Within rev-vdW-DF2, MoBr4 adsorbed on the Mo (321) facet is found to have a minimum Mo(ads)-Mo(surf) bond distance of 2.44 Å, a closest Br(ads)–Mo(surf) contact of 2.66 Å and a largest Mo-Br bond length inside the adsorbate of 2.83 Å.

Within rev-vdW-DF2, MoN(CO) adsorbed on the Mo/N-terminated (001) surface of β-Mo2N is found to have a minimum Mo(ads)-Mo(surf) bond distance of 2.72 Å, a closest C(ads)–Mo(surf) contact of 1.92 Å, a closest N(ads)–Mo(surf) contact of 1.97 Å, a Mo-C bond length of the adsorbed species of 2.34 Å, a Mo-O bond length of the adsorbed species of 2.27 Å and a C-O bond length of the adsorbed species of 1.22 Å.